First-principles data

crystal; system; method; remark; relative energy of the final state (zero: separated neutral dangling bond and H2O gas molecule) [eV]
a Si dangling bond (backed by two Si and one O) near the interface of SiO2 on Si(001); 1.2 Å into the Si from interface 1, total charge 0, reaction: Si• + H2O → Si-OH + H; hybrid DFT (HSE06); "one path at one site in one model; the released atom ends up bonded, not free; an end point may not be fully relaxed; not checked against measurements"; -0.77
a Ga dangling bond (backed by two As and one O) near the interface of Al2O3 on Ga-terminated GaAs(001); 0.8 Å into the GaAs from interface 1, the upper cation-terminated (001) face of GaAs against Al2O3, total charge 0, reaction: Ga• + H2O → Ga-OH + H; HISS; "one path at one site in one model; the released atom ends up bonded, not free; an end point may not be fully relaxed; the products have a lower arrangement; not checked against measurements"; 0.09
a Ge dangling bond (backed by two Si and one Ge) near the interface of SiO2 on relaxed Si0.5Ge0.5(001); 0.9 Å into the Si0.5Ge0.5 from interface 1, total charge 0, reaction: Ge• + H2O → Ge-OH + H; RPBE; "one path at one site in one model; the released atom ends up bonded, not free; the products have a lower arrangement; not checked against measurements"; 0.92
a Si dangling bond (backed by two Si and one O) near the interface of Al2O3 on Si(001); 0.6 Å into the Si from interface 1, the upper (001) face of Si against Al2O3, total charge 0, reaction: Si• + H2O → Si-OH + H; HISS; "one path at one site in one model; the released atom ends up bonded, not free; an end point may not be fully relaxed; not checked against measurements"; -0.56